- non-crystalline SiCN hydrogenated to 39 at.% H (cell formula Si36N22C28H54), reaction Si-N + CH3OH → Si-OCH3 + H-N of one molecule with one Si-N bond, at one 1.75 Å bond picked for a low transition state, with the attacked Si bonded to 1 H and 3 N, and the leaving N to 3 Si at angles of 113° and 122° to the bond, with the molecule beside it, before it reacts: r2SCAN+rVV10 (remark: the glass is a bond-switching model) Bader charge on the attacked Si atom 2.98 e, AIM charge on the departing nitrogen atom -2.31 e, AIM charge on the oxygen atom from the reactant molecule -1.17 e, partial charge (Bader) on the transferred H 0.60 e